DFT results

Ni (Fm-3m), (111) surface, 9.9 Å film by EAM (force field) → surface energy γ 1.44 J/m^2 [observed: Ni (Fm-3m): mean surface energy 1.82 J/m²]
(11-20) hcp Lu surface, 10.4-Å-thick slab by WC (remark: doubtful: it includes the strain energy of another functional's geometry) → surface energy γ 1.26 J/m^2
(100) tetragonal In3P2As surface (#119), 4.2-Å-thick slab by PET-OMAD-S (machine-learned potential) → surface energy γ 0.54 J/m^2
B2 ScAg (Pm-3m), (110) surface, 7.2 Å film by PET-OMat-S (machine-learned potential) → surface energy γ 1.03 J/m^2
(110) tetragonal MnNiAl2 surface (#123), 5.9-Å-thick slab by rev-vdW-DF2 (remark: doubtful: it includes the strain energy of another functional's geometry) → surface energy γ 2.02 J/m^2
(11-20) θ-TaN surface, 5.9-Å-thick slab by DFT (PBE) (remark: doubtful: it includes the strain energy of another functional's geometry) → surface energy γ 3.11 J/m^2
(10-11) rhombohedral Ba2N surface (#166), 16.8-Å-thick slab by DFT (PBEsol) → surface energy γ 0.30 J/m^2
(010) orthorhombic ordered Mg0.5Zn0.5O surface (#26), 5.6-Å-thick slab by CHGNet 0.3.0 (machine-learned potential) → surface energy γ 1.08 J/m^2